* Rb2ScGaBr6 (R-3): r2SCAN+rVV10 bromine 4p occupation number per atom 5.5, occupied Br 4p band center relative to the valence band maximum -2.24 eV
* Y₈RhPt₅ intermetallic (I4̄): r2SCAN meta-GGA yttrium 4d occupation number per atom 2.0, yttrium 4d band centre (filled states only, Fermi level at zero) -2.72 eV, rhodium 4d occupation number per atom 8.5, rhodium 4d band centre (filled states only, Fermi level at zero) -2.49 eV, platinum 5d occupation number per atom 9.0, platinum 5d band centre (filled states only, Fermi level at zero) -3.72 eV
* La2Pd4Si3P (P4mm): r2SCAN meta-GGA lanthanum 5d occupation number per atom 2.2, lanthanum 5d band centre (filled states only, Fermi level at zero) -2.73 eV, lanthanum 4f occupation number per atom 0.2, lanthanum 4f band centre (filled states only, Fermi level at zero) -2.29 eV, palladium 4d occupation number per atom 9.2, palladium 4d band centre (filled states only, Fermi level at zero) -3.59 eV
* Y2Cu3Au (Imm2): r2SCAN meta-GGA yttrium 4d occupation number per atom 2.1, yttrium 4d band centre (filled states only, Fermi level at zero) -2.49 eV, copper 3d occupation number per atom 9.7, copper 3d band centre (filled states only, Fermi level at zero) -3.25 eV, gold 5d occupation number per atom 9.6, gold 5d band centre (filled states only, Fermi level at zero) -5.34 eV
* thallium cobalt zirconium selenide (TlCoZrSe₃) (P2₁/m): r2SCAN+rVV10 thallium 6s occupation number per atom 1.9, occupied Tl 6s band center relative to the valence band maximum -5.18 eV, thallium 6p occupation number per atom 0.9, cobalt 3d occupation number per atom 7.7, occupied Co 3d band center relative to the valence band maximum -2.26 eV, zirconium 4d occupation number per atom 2.8
* Sc2FeRh5B2 (P4/mbm): r2SCAN meta-GGA scandium 3d occupation number per atom 1.7, scandium 3d band centre (filled states only, Fermi level at zero) -2.95 eV, iron 3d occupation number per atom 6.3, iron 3d band centre (filled states only, Fermi level at zero) -4.05 eV, rhodium 4d occupation number per atom 8.3, rhodium 4d band centre (filled states only, Fermi level at zero) -3.34 eV
* Sc₄ZrRu₅ intermetallic (P4/mmm): r2SCAN meta-GGA scandium 3d occupation number per atom 1.8, scandium 3d band centre (filled states only, Fermi level at zero) -1.79 eV, zirconium 4d occupation number per atom 2.9, zirconium 4d band centre (filled states only, Fermi level at zero) -2.45 eV, ruthenium 4d occupation number per atom 7.5, ruthenium 4d band centre (filled states only, Fermi level at zero) -1.76 eV
* C₄H₇N₃O₆ (P2₁/c): r2SCAN+rVV10 nitrogen 2p occupation number per atom 2.8, occupied N 2p band center relative to the valence band maximum -6.10 eV
* barium rhodium zirconium oxide (Ba₂RhZrO₆) (Fm3̄m): r2SCAN meta-GGA oxygen 2p occupation number per atom 5.1, oxygen 2p band centre (filled states only, Fermi level at zero) -3.06 eV
* lanthanum tin silicide (La₆Sn₂Si) (Amm2): r2SCAN meta-GGA lanthanum 5d occupation number per atom 2.2, lanthanum 5d band centre (filled states only, Fermi level at zero) -1.34 eV, lanthanum 4f occupation number per atom 0.1, lanthanum 4f band centre (filled states only, Fermi level at zero) -0.99 eV, tin 5s occupation number per atom 1.3, tin 5s band centre (filled states only, Fermi level at zero) -6.90 eV
* yttrium nickel gallium silicide (Y₂Ni₄Ga₃Si) (P4̄m2): r2SCAN meta-GGA gallium 4p occupation number per atom 2.5, gallium 4p band centre (filled states only, Fermi level at zero) -2.92 eV, silicon 3p occupation number per atom 3.0, silicon 3p band centre (filled states only, Fermi level at zero) -3.60 eV
* Ag₂GaAl₂ intermetallic (R3̄m): r2SCAN meta-GGA silver 4d occupation number per atom 9.8, silver 4d band centre (filled states only, Fermi level at zero) -5.38 eV, gallium 4s occupation number per atom 1.1, gallium 4s band centre (filled states only, Fermi level at zero) -5.86 eV, gallium 4p occupation number per atom 2.0, gallium 4p band centre (filled states only, Fermi level at zero) -4.57 eV